DFT results

## ZrTiMoC in P-6m2
LDA results
formation energy per atom: -0.29 eV atom⁻¹

## orthorhombic NiCu2Al3 in Fmm2
PET-OMat-S (machine-learned potential) results
formation energy per atom: -0.16 eV atom⁻¹

## cubic CsRbNiF6 in F-43m
PBEsol results
formation energy per atom: -2.25 eV atom⁻¹

## WTa5Cr2N8 in C2/m, spins ferromagnetic
r2SCAN results
remark: doubtful
formation energy per atom: -0.85 eV atom⁻¹

## orthorhombic ordered GaP0.25As0.75 in Pmm2
r2SCAN results
formation energy per atom: -0.47 eV atom⁻¹

## CoMgCr4O8 in F-43m
AM05 results
remark: not the ground state; doubtful: it includes the strain energy of another functional's geometry
formation energy per atom: -1.85 eV atom⁻¹

## orthorhombic Fe2Co3PdNi2 in Pmm2
PBE results
formation energy per atom: -0.02 eV atom⁻¹

## trigonal B3AlN2As2 in P3m1
PBE results
formation energy per atom: -0.25 eV atom⁻¹

## orthorhombic Ag3CuS2 in Ibam
PBEsol results
formation energy per atom: -0.03 eV atom⁻¹

## cubic La2ZnSnO6 in Fm-3m
PBEsol results
formation energy per atom: -2.45 eV atom⁻¹

## cubic Na2TaNbS6 in Fm-3m
PBE results
formation energy per atom: -0.83 eV atom⁻¹

## cubic calcium chloride in Fm-3m
PBE results
formation energy per atom: -2.40 eV atom⁻¹
experiment: CaCl2 (deformed rutile, Pnnm): formation enthalpy -796 kJ/mol (298 K)

## orthorhombic ordered Cd1.5Zn1.5Ga in Amm2
PBEsol results
formation energy per atom: 0.11 eV atom⁻¹

## monoclinic ordered AlAs0.5Sb0.5 in Cm, Cm ordering, 61% unlike pairs
PBE results
formation energy per atom: -0.30 eV atom⁻¹

## rhombohedral SbGaSe2Te in R3m
PBE+D3(BJ) results
formation energy per atom: -0.26 eV atom⁻¹

## orthorhombic magnesium selenate in Cmcm
LDA results
remark: doubtful: it includes the strain energy of another functional's geometry
formation energy per atom: -1.69 eV atom⁻¹
experiment: MgSeO4 (phase not stated): formation enthalpy -968.51 kJ/mol (298 K)